With GGA-PBEsol, we obtain for the (110) surface plane of rock salt cadmium selenide (16.0 Å film) a mean nearest-neighbour distance of 2.730 Å, a slab thickness d between the centres of the outermost atoms of 14.10 Å and a minimum distance between any two atoms of 2.676 Å. With r²SCAN+rVV10, we obtain for a neutral V_Lu center in orthorhombic LuYAl2O6 (Imm2) (40-atom cell) a net spin magnetization integrated over the cell of 3 Bohr magnetons and a maximum spin magnetic moment on a single atom of 0.604 Bohr magnetons. With PET-OMAD-S (machine-learned potential), we obtain for rhombohedral CuInSTe (R3m) an elastic constant C44 of 14.93 GPa, a Poisson's ratio (Voigt–Reuss–Hill average) of 0.379, a longitudinal wave velocity of the polycrystalline aggregate of 3.716 km/s, a transverse sound velocity v_t of the polycrystalline aggregate of 1.638 km/s and an elastic-constant Debye temperature T_D of 186.9 K. With GGA-PBEsol, we obtain for the (010) surface of TaNbP2 (Imm2) (6.6 Å film) a mean nearest-neighbour distance of 2.440 Å, a slab thickness d between the centres of the outermost atoms of 5.237 Å and a minimum distance between any two atoms of 2.379 Å. With MACE-MPA-0 (machine-learned potential), we obtain for monoclinic Ti2IrNiSi2 (P21/m) a volume of 14.0 Å³ per atom. In experiments on V (Im-3m), the work function is 4.11 eV (approximate, photoelectric threshold). With GGA-PBEsol, we obtain for the (110) surface plane of cubic V (vanadium) (Im-3m) (4.2 Å film) an electron work function of 4.76 eV. With PBE+D3(BJ), we obtain for a nanosheet of 1T-hafnium diselenide (P-3m1) (5 layers) a mean nearest-neighbour distance of 2.668 Å, a vertical height h between the lowest and highest atoms of 27.48 Å and an avg. interlayer spacing of 6.077 Å. With PBE0@PBE, we obtain for the (100) surface of Hf3SiO8 (Cmmm) (9.9 Å film) an IP of 8.08 eV. Calculations on Al substituting for Si in beta-Si3N4 (P63/m) (1 in 12) with GGA-PBEsol yield a lattice parameter along the a axis of 7.672 Å, a c of 2.923 Å, an avg. dopant–NN distance (4 neighbors) of 1.833 Å and a per-atom volume change ΔV/V_0 of 1.613 %. Calculations on a (100)-oriented film of CoAl (cobalt aluminide) (about 8 Å thick (on the ordered crystal's own axes), with Ga for the outermost Al) with GGA-PBE yield a mean nearest-neighbour distance of 2.446 Å, a vertical height h between the lowest and highest atoms of 7.091 Å and a minimum distance d_min from a substitution site to any atom in the rest of the slab of 2.467 Å. With r²SCAN+D3(BJ), we obtain for hexagonal ordered In0.5Ga0.5S (P63mc) a m_e* of 0.20 m₀. Calculations on a (101) film of CuO (about 8 Å thick) with PBE+U yield a D(E) averaged from about 0.2 eV below to about 0.2 eV above E_F of 0.659 states/eV per atom. Calculations on monoclinic Ta3VSe8 (C2/m) with PBE+D3(BJ) yield a formation energy of -0.76 eV atom⁻¹. With PBE+rVV10L, we obtain for a neutral As_i center in monoclinic ordered Ga0.8Al0.2As (Cm) (30-atom cell, from the pure elements) (remark: doubtful: it includes the strain energy of another functional's geometry) an E_f of 3.73 eV. With PBE+D3(BJ), we obtain for a sheet of MoPI (P63mc) (5 layers) a cleavage energy of 1.32 J m⁻². Calculations on the (001) surface plane of orthorhombic FeB (iron monoboride) (Pnma) (4.0 Å film) with GGA-PBEsol yield a surface formation energy of 3.23 J m⁻². With DFT-LDA, we obtain for orthorhombic ordered W0.5Mo0.5O3 (Pmn21) (remark: doubtful: it includes the strain energy of another functional's geometry) a formation energy of -2.35 eV atom⁻¹. Calculations on the (101) surface plane of tetragonal SrFe2As2 (Sr-122) (I4/mmm) (3.8 Å film) with GGA-PBEsol (remark: doubtful: it includes the strain energy of another functional's geometry) yield a surface formation energy of 1.31 J m⁻². With GGA-PBEsol, we obtain for tetragonal HfWFe2 (P4/mmm) a volume of 14.0 Å³ per atom. Calculations on monoclinic Pd4Ni2SnGe2 (Pm) with TPSS yield a D(E) averaged from about 0.4 eV below to about 0.4 eV above E_F of 0.301 states/eV per atom. Calculations on the (100) surface of PbCd2S3 (Imm2) (8.4 Å film) with GGA-PBE (remark: doubtful: it includes the strain energy of another functional's geometry) yield a surface formation energy of 0.22 J m⁻². With WC, we obtain for monoclinic Ti3Co2NiSi2Ge (Pm) (remark: doubtful: it includes the strain energy of another functional's geometry) a formation energy of -0.79 eV atom⁻¹. Calculations on the (11-20) surface of GaVC2 (P3m1) (5.1 Å film) with GGA-PBE (remark: doubtful: it includes the strain energy of another functional's geometry) yield a surface formation energy of 1.34 J m⁻². With EAM (force field), we obtain for orthorhombic Fe8Co4NiPd3 (Pmm2) a K_0 of 150 GPa. Calculations on a nanosheet of tetragonal LaOBiS2 (P4/nmm) (1 layer) with DFT-LDA yield an IP of 5.38 eV. Calculations on a neutral Zr_Os center (6-fold site) in hexagonal Laves phase ZrOs2 (36-atom cell, Os-rich) with GGA-PBE yield an E_f of 1.89 eV. Calculations on a sheet of WMoTe4 (Cm) (2 layers) with HSE06@PBE yield a calculated smallest valence-to-conduction band gap at the same k-point of 1.483 eV. With DFT-LDA, we obtain for the (11-20) surface plane of 15R-zinc sulphide (7.6 Å film) (remark: doubtful: it includes the strain energy of another functional's geometry) a surface formation energy of 0.63 J m⁻². Calculations on the (11-20) surface plane of trigonal Ta2W2CN3 (P3m1) (7.3 Å film) with r²SCAN (remark: doubtful: it includes the strain energy of another functional's geometry) yield a surface formation energy of 3.00 J m⁻². With DFT-LDA, we obtain for NbSe2Br2 (P-1) a calculated energy band gap of 0.76 eV. With GGA-PBEsol, we obtain for hexagonal RhB (rhodium monoboride) (P63/mmc) a formation energy of -0.40 eV atom⁻¹. Calculations on trigonal Ta2W3C2N3 (P3m1) with GGA-PBEsol yield a lattice parameter along the a axis of 2.908 Å and a c of 14.22 Å.